DFT results

w-Al0.83Sc0.17N:La with La at 16.7% of cation sites, zero pressure, one Al32Sc8La8N48 SQS, single-domain state by r2SCAN meta-GGA (remark: not checked against measurements) => piezoelectric tensor component e33 1.82 C/m2, piezoelectric tensor component e31 -0.56 C/m2, piezoelectric tensor component e15 -0.53 C/m2, effective piezoelectric stress coefficient e31,f of a clamped film -1.41 C/m2
Zn and Ti co-doped wurtzite GaN (16.7% and 16.7% of cation sites, respectively), (0001) film, +2% biaxial strain, one Ga32Zn8Ti8N48 SQS, single-domain by r2SCAN+rVV10 (remark: not checked against measurements) => piezoelectric tensor component e33 1.41 C/m2, piezoelectric tensor component e31 -0.21 C/m2, piezoelectric tensor component e15 -0.13 C/m2, effective piezoelectric stress coefficient e31,f of a clamped film -0.74 C/m2
polar orthorhombic Hf0.5Zr0.5O2 (space group Pca2_1) with 12.5% of the cations replaced by Al and 6.25% by W, zero external stress, one Hf13Zr13Al4W2O64 SQS supercell, one domain, index 1 for the long axis and 3 for the polar axis, pointing along P relative to fluorite by r2SCAN+rVV10 (remark: not checked against measurements) => piezoelectric tensor component e33 -2.22 C/m2, piezoelectric tensor component e31 -3.36 C/m2, piezoelectric tensor component e32 -2.26 C/m2, piezoelectric tensor component e15 -0.64 C/m2, piezoelectric tensor component e24 0.63 C/m2
w-GaN:Sc with Sc at 25% of cation sites, (0001) film, -1% biaxial strain, one Ga36Sc12N48 SQS, single-domain by r2SCAN meta-GGA (remark: not checked against measurements) => piezoelectric tensor component e33 1.16 C/m2, piezoelectric tensor component e31 -0.55 C/m2, piezoelectric tensor component e15 -0.31 C/m2, effective piezoelectric stress coefficient e31,f of a clamped film -1.04 C/m2